Computed values

Crystal & Space group & Functional & Result \\
\hline
Cu$_6$Zn$_2$Ge & Cmcm & r2SCAN & logarithmic moment ω$_{log}$ of the Eliashberg spectral function at the r2SCAN level 14.3 meV; λ$_{ep}$⟨(ħω)²⟩ 97.3 meV² \\
Zr$_2$RuGa$_3$ & Pm & r2SCAN & logarithmic moment ω$_{log}$ of the Eliashberg spectral function at the r2SCAN level 10.6 meV; intrinsic London penetration depth 103 nm; coherence length ξ of the defect-free superconductor calculated with the r2SCAN functional 34 nm; superconducting gap variation over the Fermi surface (r2SCAN) 27 %; r2SCAN product λ⟨ω²⟩ of EPC constant and mean square phonon frequency 174 meV² \\